First-principles data

When NbYAs2Cl2 (P-6m2) is calculated with PBE+D3(BJ), the energy of formation is -0.57 eV/atom.
When tetragonal hafnium dioxide (+3% biaxial strain in (110), no Poisson relaxation) is calculated with GW (G0W0 from LDA), the theoretical smallest direct gap is 6.450 eV. Experimentally, unstrained HfO2 (phase not stated) has a smallest direct gap of 5.9 eV.